Calculated properties

Task: estimate the DFT (PBE) result for a (110) slab of NiCoFe2 (space group Pmmm) (8.2 Å film).
Answer: electronic DOS in a window of about ±0.2 eV centered on the Fermi energy 1.167 states/eV per atom, degree of spin polarisation around E_F -71.81 % and maximum local spin moment 2.809 μ_B